TASK predicts that Si on C's site near the interface of SiO2 on 4H-SiC(11-20) (2.0 Å into the 4H-SiC from interface 1, at a site bonded to 4 Si) (remark: one site in one model; includes a wider rearrangement of the stack; the same calculation in HSE06 missed its lab check) has a (+2/+1) charge transition level above the VBM of 4H-SiC of 0.44 eV and a (+1/0) charge transition level above the VBM of 4H-SiC of 0.32 eV.